crystal & space group & system & theory & remark & result \\
\hline
Si$_{3}$H$_{8}$* dissociation to SiH$_{3}$SiH$_{2}$SiH$_{2}$* and H* on Mo/Si-terminated t-MoSi$_{2}$(110) & - & - & harmonic transition-state theory on RPBE//rev-vdW-DF2 & an adsorbate has partly split; it probably has a faster way to split & 200 °C forward rate constant, log10(k/s⁻¹) 4.2; 300 °C forward rate constant, log10(k/s⁻¹) 5.8; 400 °C forward rate constant, log10(k/s⁻¹) 7.0 \\
Si(111), with one H on each top Si atom & - & etch step (*Si)SiHCl2 + HF(g) + H2O(g) → *SiH + H2O(g) + SiHCl2F(g) (HF breaking the last Si-Si back bond, with H2O as the proton's relay), 1.15 nm² cell & r²SCAN+rVV10 & - & new Si-H bond length in the product 1.50 Å \\
dissociation of adsorbed CH$_{3}$N(CH$_{2}$)CH$_{2}$CN(CH)CH$_{3}$ into adsorbed CH$_{3}$N(CH)CH$_{2}$CN(CH)CH$_{3}$ and H on the Al/Co-terminated CoAl(110) surface & - & - & r²SCAN+rVV10//rev-vdW-DF2 & not checked against measurements; the slab's lower magnetic state isn't used & energy of reaction with all species adsorbed separately -0.12 eV \\
Pca2₁ Hf$_{0.5}$Zr$_{0.5}$O$_{2}$ with Ga on 3.12% and Ta on 3.12% of the cation sites & - & stress-free, one quasi-random Hf15Zr15GaTaO64 cell, single domain, axis 1 the long one and 3 along the polarization as counted from fluorite & r²SCAN+rVV10 & not checked against measurements & piezoelectric coefficient e$_{33}$ -1.61 C m⁻²; piezoelectric coefficient e$_{31}$ -2.00 C m⁻²; piezoelectric coefficient e$_{32}$ -1.78 C m⁻²; piezoelectric coefficient e$_{15}$ -0.30 C m⁻²; piezoelectric coefficient e$_{24}$ 0.70 C m⁻² \\
bare α-Al2O3(0001) & - & O atom (bonded to C and Ti) of intact adsorbed Ti(OiPr)4, coverage 0.73 per nm² & HSE06 ΔSCF on r²SCAN+rVV10 geometries & not checked against measurements & core-level O 1s binding-energy shift (relative to O bonded to C and Ti in gaseous Ti(OiPr)4) -0.32 eV \\
pair of neutral Al and Re atoms in vacuum & - & lowest electronic state found, relative to the separate atoms & scalar-relativistic ωB97M-V & not checked against measurements & interaction potential at an internuclear distance of 0.6 Å 768.7 eV; interaction potential at an internuclear distance of 0.7 Å 452.9 eV; interaction potential at an internuclear distance of 0.8 Å 281.7 eV \\
hydrogenated a-SiCN containing 21 atom % H (Si$_{46}$N$_{32}$C$_{26}$H$_{28}$ supercell) & - & reaction Si-C + HF → Si-F + H-C of one molecule with one Si-C bond, at one 1.88 Å bond picked as typical, with the attacked Si bonded to 4 C, and the leaving C to 1 H and 3 Si at angles of 92°, 113° and 137° to the bond & rev-vdW-DF2 on r²SCAN+rVV10 geometries & the same calculation in r2SCAN+rVV10 missed its lab check on reaction energies; the glass is a bond-switching model; this glass's gap and easiest reactions may be those of defects & product-state energy with the free molecule plus empty glass as the zero of energy (negative = more stable) 0.44 eV \\
pair of neutral Mg and Y atoms in vacuum & - & lowest electronic state found & scalar-relativistic r²SCAN & - & gap from the lowest to the next electron configuration found with the atoms 2.6 Å apart 0.39 eV; gap from the lowest to the next electron configuration found with the atoms 2.8 Å apart 0.12 eV; gap from the lowest to the next electron configuration found with the atoms 3 Å apart 0.04 eV \\
bare Ru(0001) & - & (cyclopentadienyl)tris(dimethylamido)hafnium adsorbed on a full inhibitor layer of (dimethylamino)trimethylsilane (bound by SiMe3(NMe2) → SiC5H14N* + ½ H2; 1.9 per nm²), less one molecule per cell,, 1.57 nm² cell & rev-vdW-DF2//r²SCAN+rVV10 & not checked against measurements & molecular ΔE$_{ads}$ (negative for binding) -1.67 eV \\
Si-Si bond scission by HF$_{2}$⁻(aq) in Si(OSiH$_{3}$)(SiH$_{3}$)$_{2}$-SiH$_{3}$ (a molecular model of Si under native oxide) & - & 3 further explicit waters, etchant at 1 mol/L, direct path with no adduct & r²SCAN-D4/SMD//B3LYP-D4 & this method missed its lab check; in ωB97M-V/SMD it lies below a neighboring minimum, so is no barrier from that side & ΔG(TS2, 2 H transfers) vs. separated reactants at 25 °C 75.0 kJ/mol \\
hydroxylated monoclinic HfO2(001), with 7.6 bridging OH per nm², after adsorbing 7.6 HF per nm² & - & 1.05 nm² cell & HSE06//r²SCAN+rVV10 & a rebuilt layer, which a real surface needn't reach & ΔV$_{vac}$ relative to the unmodified surface, referenced to the bulk-like potential in the slab interior -0.29 eV \\
interstitial N at the coincidence interface of tetragonal MoSi2(110) with β-Si3N4(0001) & - & one solute atom per 0.53 nm², matched at 3:1 surface cells, rotated by 29.9°, Si3N4 strained by 3.1% and 2.8% & DFT (PBEsol) & the same calculation in r2SCAN missed its lab check; an idealized interface, with no sites tried inside the Si3N4; the fracture surfaces are metastable; includes a transfer of charge that parted faces wouldn't have & solute-induced change in the work of separation per solute atom in the Rice-Wang model, solute on the Si$_{3}$N$_{4}$ side after fracture (negative = embrittling) 0.96 eV \\
Si–Ge bond cleavage in SiH(SiH$_{3}$)$_{2}$-GeH$_{3}$ (a cluster model of SiGe) by F⁻ in aqueous solution & - & 3 further explicit waters, etchant at 1 mol/L, associative path & ωB97M-V/SMD//B3LYP-D4 & this method missed its lab check & complexation free energy at 25 °C (reactant complex minus separated reactants) 33.5 kJ/mol; ΔG‡(TS1) vs. separated reactants (Si–F formation, 25 °C) 55.3 kJ/mol; ΔG for forming the first intermediate, an adduct, from the separate reactants at 25 °C 49.9 kJ/mol; Gibbs energy of the 2nd intermediate with respect to the infinitely separated reactants at 25 °C (bond ruptured, new group attached to the centre) 77.0 kJ/mol; third transition-state free energy at 25 °C for silicon–oxygen bond formation with hydrogen transfer, referenced to infinitely separated reactants 93.1 kJ/mol; Gibbs free energy of the product complex relative to the separated reactants at 25 °C -4.8 kJ/mol \\
B1 MgO & - & N$_\text{O}$–V$_\text{O}$, in the lowest form on its migration path & DFT (PBEsol) & a rival form or path lies close; not checked against measurements & relaxation volume ΔV$_{rel}$ of the +1 charge state, Fermi energy at the valence band edge 7.4 Å³; defect relaxation volume in charge state +1 at E$_{F}$ = E$_{CBM}$ 17.2 Å³ \\
the aqueous cleavage of the Si-O bond of SiF3-OSi(NH2)3 (a cluster model of silicon oxynitride) by acid hydrolysis with H3O⁺ & - & 3 further explicit waters, etchant at 1 mol/L, associative path & ωB97M-V/SMD//B3LYP-D4 & this method missed its lab check; no saddle was found, so a constrained structure stands in for it & ΔG‡(TS1) vs. separated reactants (Si–O formation, 25 °C) 4.7 kJ/mol \\
HfN & Fm$\bar{3}$m & interstitial Mn diffusion & DFT (r2SCAN) & - & Q$_{Bader}$(Mn), lowest-energy state 0.25 e; m_Mn, lowest-energy state 0.0 μB; ground-state relaxation volume 17.1 Å³; shortest Mn–N interatomic distance in the most stable configuration 1.94 Å; shortest Mn–Hf interatomic distance in the most stable configuration 2.07 Å \\
Al$_{2}$Cu & I4/mcm & interstitial S diffusion, in the fastest direction, along [001], under 1 bar each of H2S and H2, as if the solution stayed dilute and no compound formed & PBEsol + harmonic transition-state theory on rescaled r²SCAN geometries and vibrations & not checked against measurements & log10 permeability in atoms/(m·s) at 100 °C -2.0; log10 permeability in atoms/(m·s) at 400 °C 7.8; log10 permeability in atoms/(m·s) at 800 °C 12.4 \\
H_i near the a-HfO$_{2}$/a-InGaZnO$_{4}$ interface & - & 6.8 Å into the amorphous InGaZnO4 from interface 1, bonded to 1 O at charge +1, bonded to 1 O at charge -1 & hybrid DFT (HSE06) & one site in one model; one charge is only metastable; the glass itself may hold the carrier; the H stays a proton, with its electrons on the stack's own atoms; this method missed its lab check; includes rebonding & configuration-coordinate difference ΔQ between the +1 and -1 charge states 10.2 amu^½ Å \\
three-pulse thermal ALD process for Mo$_{3}$Si with MoCl$_{5}$ first, SiH$_{4}$ second and H$_{2}$ third on Si-terminated Mo$_{3}$Si(110) & - & doses: 10 Pa for 2 s then 100 Pa for 10 s then 100 Pa for 10 s, with 5 s purges & a mean-field microkinetic model on optB88-vdW//rev-vdW-DF2 (worse than guessing on published processes) & this model missed its lab check; some by-products' volatility is assumed; no growth of Mo3Si; that may be false, as this functional puts deposition too far uphill; the amount may depend on the film's assumed reach; a gap in growth may be false, as a full layer can jam in the model & net Mo gain per ALD cycle at a substrate temperature of 100 °C 0.026 atoms/nm²; net Si gain per ALD cycle at a substrate temperature of 100 °C 0.052 atoms/nm²; net Mo gain per ALD cycle at a substrate temperature of 200 °C 0.10 atoms/nm²; net Si gain per ALD cycle at a substrate temperature of 200 °C 0.20 atoms/nm² \\
gas-phase dissociative electron attachment e⁻ + Te(iPr)2 → Te(iPr) + iPr⁻ & - & - & CCSD(T)//ωB97X-D3(BJ) & not checked against measurements; a structure keeps a stray imaginary mode & thermodynamic energy threshold E$_{thr}$ at 0 K 2.32 eV \\
amorphous Si3N4 & - & reaction Si-N + H2 → Si-H + H-N of one molecule with one Si-N bond, at one 1.79 Å bond picked for a low transition state, with the attacked Si bonded to 4 N, and the leaving N to 3 Si at angles of 108° and 123° to the bond & transition-state theory on r²SCAN+rVV10 & not checked against measurements; a learned potential made the glass; other bonds change too; may be several orders of magnitude too high; no tunnelling or back reaction & log10 of the reaction rate constant k in s⁻¹ at 25 °C, starting from the molecular precursor state beside the bond 2.2; log10 of the reaction rate per bond in s⁻¹ at 25 °C, in equilibrium with the gas at 1 bar -20.6 \\
AlH(N(CH3)3) adsorbed on Al-terminated γ-TiAl(110) & - & - & rev-vdW-DF2 & - & q$_{ads}$ (Bader) -0.39 e; work function change upon adsorption at one adsorbate per 1.37 nm² -1.30 eV; maximum harmonic vibrational wavenumber of the adsorbate 3040 cm^-1 \\
clean (110) surface of tungsten & - & reaction Mo(NtBu)2(NMe2)2 → Mo(NtBu)(NMe2)2* + NtBu* (Mo(NtBu)2(NMe2)2 = bis(tert-butylimido)bis(dimethylamido)molybdenum) at a full inhibitor layer of acetylacetone (enol) (bound by Hacac → C5H7O2* + ½ H2; 2.7 per nm²), 1.48 nm² cell, gas at 10 Pa & transition-state theory on r²SCAN+rVV10 & not checked against measurements; from a constrained structure, not a true saddle; with estimated vibrations & log10 of the frequency factor for reaction of the adsorbed molecule in s⁻¹ at 250 °C 9.2; log10(k/s⁻¹) from the adsorbed state at 250 °C -72.5 \\
a-InGaZnO$_{4}$ (low density, 5.24 g/cc) & - & Ga atom (bonded to 4 O at 1.77 to 1.90 Å), defect-free, quenched sample 2 & LAK on r²SCAN geometries & such values missed their lab check; a learned potential made the glass & ⁷¹Ga quadrupole coupling C_Q (eQV_zz/h) -24.2 MHz \\